First-principles data

[DFT-HSE06] 3C-SiC, Va_C-Va_Si associate, energetically preferred configuration in each charge state (remark: not checked against measurements): relaxation volume (charge -1, Fermi level at the valence band top) = -1.2 Å³, relaxation volume (charge -1, Fermi level at the conduction band bottom) = -0.8 Å³, slope of the formation energy with tensile biaxial strain in the (001) plane (charge -1, Fermi level at the valence band top, minimum over orientations) = -25 meV/%, slope of the formation energy with tensile biaxial strain in the (001) plane (charge -1, Fermi level at the valence band top, maximum over orientations) = 48 meV/%, slope of the formation energy with tensile strain under uniaxial stress along [110] (charge -1, Fermi level at the valence band top, minimum over orientations) = -21 meV/%, slope of the formation energy with tensile strain under uniaxial stress along [110] (charge -1, Fermi level at the valence band top, maximum over orientations) = 53 meV/%
[DFT-HSE06] AlN, Ca_Al center, energetically preferred configuration in each charge state (remark: not checked against measurements): relaxation volume (charge +1, Fermi level at the valence band top) = 12.5 Å³, relaxation volume (charge +1, Fermi level at the conduction band bottom) = 19.5 Å³, slope of the formation energy with tensile biaxial strain in the (001) plane (charge +1, Fermi level at the valence band top) = -168 meV/%, slope of the formation energy with tensile strain under uniaxial stress along [100] (charge +1, Fermi level at the valence band top) = -59 meV/%